crystal	space group	system	functional	result
Zn2MgTe3 (100)	I-4m2	10.9-Å-thick slab	HSE06	theoretical band gap 2.70 eV
Ta4ZrC5	I4/mmm	neutral Zr vacancy (V_Zr), 50-atom host supercell, chemical potentials taken from the elemental phases	r²SCAN	E_f 5.64 eV